First-principles data

Formula  Space group  Method  Result
C₅H₆Br₂N₂O₂  Pnma  r2SCAN+rVV10  a-axis electron effective mass 0.81 m_0; electron m* (∥ c) 46 m_0
Cs3PrPm2S6  C2/m  r2SCAN+rVV10  a-axis electron effective mass 0.46 m_0; m_e*[010] 0.47 m_0; electron effective mass perpendicular to the ab plane 0.60 m_0
TlMnCl₄  Cccm  r2SCAN+U+rVV10  electron m* (∥ c) 1.8 m_0
CuScS₂  C2/m  DFT (r2SCAN)  m_e* (3° from [001]) 0.65 m_0; m_e*[010] 0.84 m_0; electron eff. mass (3° off the (100) normal) 3.9 m_0
CsKS  Pnma  r2SCAN+rVV10  electron m* (∥ c) 0.31 m_0; a-axis electron effective mass 0.32 m_0; m_e*[010] 0.34 m_0
Sr₃GeO  Pnma  r2SCAN+rVV10  m_e*[010] 0.14 m_0; a-axis electron effective mass 0.38 m_0; electron m* (∥ c) 0.43 m_0
C4H10O6Zn  C2/c  r2SCAN+rVV10  electron mass 6° off the ab-plane normal 0.97 m_0; electron effective mass along a direction 6° from [100] 1.5 m_0; m_e*[010] 5.2 m_0
(N₂H₅)₂(C₆O₄Cl₂)  P2₁/c  r2SCAN+rVV10  a-axis electron effective mass 4.3 m_0; m_e*[010] 14 m_0
Li₂TaO₃  Fddd  DFT (r2SCAN)  m_e*[010] 1.4 m_0; a-axis electron effective mass 1.9 m_0; electron m* (∥ c) 13 m_0
Na2RaFeV2O8  C2/m  r2SCAN+U  m_e*[010] 1.6 m_0; electron eff. mass (13° off the (100) normal) 7.1 m_0; m_e* (13° from [001]) 11 m_0
SrHf₇O₁₅  P1  DFT (r2SCAN)  electron effective mass along a direction 14° from [100] 4.3 m_0; electron effective mass at 14° from [11̄1̄] 7.2 m_0; electron effective mass at 21° from [011̄] 7.4 m_0
In₂Ti₂O₇  C2/m  DFT (r2SCAN)  electron effective mass along a direction 27° from [100] 0.83 m_0; electron mass 27° off the ab-plane normal 1.6 m_0; m_e*[010] 5.5 m_0
NaNiPaSe₃  Cmcm  DFT (r2SCAN)  a-axis electron effective mass 5.9 m_0
Eu(BF4)2  C2/m  DFT (r2SCAN)  m_e* (4° from [001]) 0.73 m_0; m_e*[010] 1.2 m_0; electron eff. mass (4° off the (100) normal) 1.2 m_0
Ba₁₃Sn₈Si₆As₂₂  I4̄2m  r2SCAN+rVV10  in-plane (ab) electron effective mass 1.0 m_0; electron m* (∥ c) 0.65 m_0
HgIn₂NpBr₆  R3  r2SCAN+rVV10  in-plane (ab) electron effective mass 30 m_0